Calculated properties

trigonal cobalt(II) selenide (CoSe) [#164], neutral point defect H_{i}, 36-atom supercell, Co-rich conditions / r2SCAN+rVV10 / E_form: 0.52 eV
monoclinic Cd7HgS7Se [#8], neutral point defect Vac_{Cd} (site 2 of 5), 32-atom cell, chemical potentials of the pure elements / MACE-MPA-0+D3(BJ) (machine-learned potential) / E_form: 2.87 eV
RbKAuSb [Ama2], neutral K-on-Au antisite, 32-atom cell, from the pure elements / PET-OMat-S (machine-learned potential) / E_form: 1.23 eV
tetragonal Fe2GaAl [#123], neutral point defect Vac_{Al}, 32-atom cell, chemical potentials of the pure elements / DFT (PBEsol) / E_form: 2.59 eV
trigonal B6PAs3Sb2 [#156], neutral point defect Vac_{As} (site 3 of 3), 48-atom cell, chemical potentials of the pure elements / DFT (PBEsol) / E_form: 5.25 eV
tetragonal RuCu3Al4 [#123], neutral point defect Cu_{Ru}, 32-atom cell, chemical potentials of the pure elements / HSE06 hybrid DFT (remark: doubtful: it includes the strain energy of another functional's geometry) / E_form: 1.25 eV
HfCoNi4 [F-43m], neutral Co vacancy, 24-atom cell, from the pure elements / HSE06 hybrid DFT (remark: doubtful: it includes the strain energy of another functional's geometry) / E_form: 1.96 eV
monoclinic Sn2Ge3SSe4 [#8], neutral point defect Vac_{Ge} (site 1 of 3), 30-atom cell, chemical potentials of the pure elements / TM (remark: doubtful: it includes the strain energy of another functional's geometry) / E_form: 0.12 eV
trigonal KMnSbI6 [#149], neutral point defect Vac_{I}, 27-atom cell, chemical potentials of the pure elements / r2SCAN meta-GGA (remark: doubtful: it includes the strain energy of another functional's geometry) / E_form: 1.96 eV
orthorhombic La3Bi2Te [#71], neutral point defect Te_{i}, 30-atom cell, chemical potentials of the pure elements / DFT (PBEsol) / E_form: 1.65 eV
trigonal V2SnO6 [#162], neutral point defect Va_{V}, 27-atom cell, chemical potentials of the pure elements / vdW-DF2 (remark: doubtful) / E_form: 4.34 eV
In5GaP4Sb2 [C222], neutral In vacancy (site 1 of 3), 24-atom cell, from the pure elements / MS1 (remark: doubtful: it includes the strain energy of another functional's geometry) / E_form: 2.40 eV